Calculated properties

NaGaH₃BP₂O₁₀ in No. 15, electrons as charge carriers
functional: r2SCAN + SOC
Seebeck coefficient at 600 K (doping 1e+18 per cm³): -499 μV/K
Seebeck coefficient at 600 K (doping 1e+19 per cm³): -304 μV/K
Seebeck coefficient at 600 K (doping 1e+20 per cm³): -129 μV/K